Computed values

Crystal & Space group & Case & Functional & Energy of substitution [eV] \\
\hline
La2Pd4Ga3Si & #21 & Hg at the Ga position (4-fold site), 1 in every 9 substituted & GGA-PBEsol & 1.02 \\